DFT results

With PBE0-D3(BJ)//ωB97X-D3(BJ), we obtain for the dipolar dissociation (DD) channel e + SnCl3(OCH2CF3) → Cl⁻ + [SnCl2(OCH2CF3)]⁺ + e (gas phase, rearranged cation) (remark: not checked against measurements) a thermodynamic threshold (T = 0 K) of 8.17 eV.
Calculations on Sn on Si's site next to interstitial O in α-quartz SiO2 (P3221) (charge +1, spin 1/2, about C1 symmetry, nucleus: Si with 4 O at 1.61 to 1.62 Å, 3.67 Å from the atom with the most spin) with DD-PBE0 on HSE06 geometries (remark: the isotropic part lacks core polarization) yield a ²⁹Si Fermi contact term of 0.21 MHz and a b(²⁹Si) (A∥ = a + 2b) of -0.27 MHz.
Calculations on the etch step (*Ge)GeF3 + HF(g) → *GeH + GeF4(g) (HF breaking the last Ge-Ge back bond; once the site has reacted with 2 HF) on hydrogen-terminated germanium (111) with one Ge-H bond per top-layer atom (1.25 nm² supercell) with r2SCAN+rVV10 (remark: may include the relief of strain in an etched pit; other bonds change too; the product probably lies well above its usual form) yield a d(Ge–H) of the new bond in the product of 1.81 Å.
With HSE06 on r2SCAN geometries, we obtain for an extra Mg atom in fluorosilicate glass (SiOF) with 7% F (+2 charge state, average over supercells) (remark: not checked against measurements; the glass is a bond-switching model) a barrier to diffuse 10 Å from its lowest-energy site of 1.25 eV.
With HSE06 hybrid DFT, we obtain for an In atom (bonded to 5 O at 2.01 to 2.15 Å; 4.8 Å into the amorphous InGaZnO4 from the interface) in a stack of amorphous InGaZnO4 with an amorphous SiO2 overlayer (remark: one small model of the interface) a ground-state intrinsic atomic orbital (IAO) charge on the indium atom of 1.16 e.
Calculations on a Cu-for-B substitution in zinc-blende boron phosphide with r2SCAN with HSE06 band edges (remark: less sure for a partly filled d or f shell; may be too deep; this method missed its lab check) yield a (1+/0) thermodynamic transition level above the valence band edge of 0.44 eV and a (1+/0) thermodynamic transition level below the conduction band edge of 1.52 eV.
With rev-vdW-DF2, we obtain for antiparallel bilayer SnSe2 sliding from AbC AcB to AbC BaC stacking (under -2% biaxial strain, stacking listed bottom to top, anions in uppercase) (remark: the same calculation in r2SCAN+rVV10 missed its lab check; sensitive to the choice of valence shells) a shear domain wall thickness in the FK model of 3.32 nm.
With LAK with a full core hole on r2SCAN geometries, we obtain for an O atom (of a hydroxyl; neighbours Zn at 2.04 Å (which has 4 O), Zn at 2.05 Å (4 O), In at 2.24 Å (6 O); H at 0.970 Å; 0.97 Å from the defect) at interstitial H (charge +1; as a hydroxyl; nearest metals Zn at 2.5 Å, Zn at 2.5 Å, In at 2.8 Å, In at 2.9 Å and In at 3.1 Å) in amorphous indium zinc oxide with an atomic In:Zn ratio of 1:1 (remark: such values missed their lab check; a learned potential made the glass) an O K-edge absorption onset shift relative to the same atom without the defect of 2.06 eV and an O K-edge absorption centroid shift relative to the same atom without the defect of 1.18 eV.
Calculations on a surface Al atom (bonded to 6 Ru and 3 Al, and to 2 C and Co of the adsorbate; 0.2 Å below the adsorbate-free surface's top heavy atom) beside intact adsorbed dicobalt hexacarbonyl tert-butylacetylene on clean (110) surface of RuAl (adsorbed at an areal density of 1.00/nm²) with r2SCAN ΔSCF on r2SCAN+rVV10 geometries (remark: its lab check passed, but had no case like this; its calibration, in a metal, may not carry over; at best metastable, as a reacted form is lower) yield an Al 2p3/2 binding energy (referenced to the Fermi level, calibrated to one measured line) of 72.32 eV.
With DFT-LDA, we obtain for polar orthorhombic HfO2 (space group 29) with cation-site Be at 3.12% and compensating O vacancies on 1.56% of the O sublattice (one Hf31BeO63 quasi-random supercell as a single-domain (111) film, equibiaxial strain of 0%, Voigt axes set with 1 on the long axis and 3 on the polarization vector counted from the fluorite structure) (remark: not checked against measurements) a stiffness coefficient C11 of 398 GPa, a stiffness coefficient C22 of 389 GPa, a stiffness coefficient C33 of 369 GPa, a stiffness coefficient C23 of 128 GPa, a stiffness coefficient C13 of 130 GPa and a stiffness coefficient C12 of 162 GPa.
With HISS, we obtain for B on Si's site in beta-Si3N4 (P63/m) (net spin 1 μB at charge 0 and 0 μB at charge -1) (remark: this method missed its lab check) a (0/1-) thermodynamic transition level above the valence band edge of 1.28 eV and a (0/1-) thermodynamic transition level below the conduction band edge of 5.35 eV.
Calculations on gaseous Au(PF3) (name: (trifluorophosphine)gold) with ωB97M-V//ωB97X-D3(BJ) (remark: not checked against measurements; unsure, as CCSD(T) disagrees) yield an anion vertical electron detachment energy (VEDE) of 2.47 eV.
With binary-encounter-Bethe (BEB) theory on Hartree-Fock orbitals with an ωB97M-V threshold, we obtain for gaseous InCl(NH2)2 (name: diamidochloroindium) (remark: not checked against measurements) a total EI cross section (70 eV) of 11.9 Å², a total EI cross section (100 eV) of 11.7 Å², a total EI cross section (200 eV) of 9.57 Å², a total EI cross section (500 eV) of 5.81 Å² and a total EI cross section (1000 eV) of 3.59 Å².
With PBEsol on HSE06 geometries, we obtain for the model's 40 As atoms bonded to four Ga in the GaAs in a stack of overlayer of Al2O3 on (001)-oriented GaAs terminated by arsenic atoms (remark: atoms' shifts narrowly missed their lab check; one small model of the interface) a site-averaged As 3d XPS binding energy shift from the mean peak position inside the GaAs (initial-state approximation) of 0.00 eV, a minimum As 3d binding-energy shift in the initial-state approximation, referenced to the mean line inside the GaAs of -0.15 eV and a max ΔBE(As 3d), initial state only, vs. the mean line inside the GaAs of 0.10 eV.
With PBEsol + Landauer transport, we obtain for the Σ9 (111)/(-1-15)[1-10] asymmetric tilt grain boundary in bcc W (remark: the same calculation in r2SCAN missed its lab check) an AR of 1.65 fΩ m², an average electron reflection coefficient, incident from the (111) grain of 60.2 %, an average electron reflection coefficient, incident from the (-1-15) grain of 61.4 % and a Landauer G/A of 0.3694 ×10¹⁵ S/m².
Calculations on a surface Si atom (bonded to 4 Ni and Si, and to O of the adsorbate; 0.1 Å above the adsorbate-free surface's top heavy atom) beside reacted N2O (split into N2 (on Ni) and O (on Si)) on clean (010)-oriented NiSi surface (Pnma convention, b shorter than a and c) (adsorbed at an areal density of 0.89/nm²) with PBEsol ΔSCF on r2SCAN+rVV10 geometries (remark: its lab check passed, but had no case like this; the thin slab distorts; the surface is metastable, as it has a lower form; other products may be lower) yield a Si 2p3/2 binding energy (referenced to the Fermi level, calibrated to one measured line) of 100.04 eV and a Si 2p3/2 binding energy shift relative to the substrate peak of 0.28 eV.